Simulation summary

r2SCAN predicts that cubic VWMn₄ (space group F-43m, cubic) has a mean Bader basin volume (V) of 10.6 Å³, a mean Bader basin volume (W) of 17.9 Å³ and a mean Bader basin volume (Mn) of 11.9 Å³. HSE06 predicts that monoclinic CoAuSe₄ (space group P2/m, monoclinic) has a calculated band gap of 0.25 eV. r2SCAN gives cubic ScCrNi₄ (space group F-43m, cubic) an absorption of a small sphere in water (400 to 700 nm) of 18 μm²/μm³ and an absorption of a small sphere in water (700 to 1350 nm) of 3.9 μm²/μm³. r2SCAN gives hexagonal Mn₃Ni₃As₂P (space group P-62m, hexagonal) a field gradient Vzz (P) of 0.65 ×10²¹ V/m² and a field gradient's asymmetry (P) of 0.99. r²SCAN+rVV10 predicts that monoclinic La₄IrPtSe₂ (space group P2/m, monoclinic) has a plasma frequency of 2.96 eV, a rms Fermi velocity of 3.53 ×10⁵ m/s, a resistivity times mean free path of 22.4 ×10⁻¹⁶ Ω m², a lowest plasma frequency of 2.57 eV, a highest plasma frequency of 3.29 eV and a resistivity times mean free path along best axis of 19.3 ×10⁻¹⁶ Ω m². r2SCAN predicts that tetragonal Pd₅In₂Bi (space group I4/mmm, tetragonal) has a permittivity at 633 nm (ε1) of -7.6 and a permittivity at 633 nm (ε2) of 13. r²SCAN+rVV10 gives tetragonal K₂SeI₂Br₄ (space group I4/m, tetragonal) a calculated least direct gap of 1.93 eV and a calculated band gap with spin-orbit coupling of 1.57 eV. r2SCAN gives Sr2Pt3Al9 (space group C2/c) a states at the Fermi level of 0.17 per eV per atom.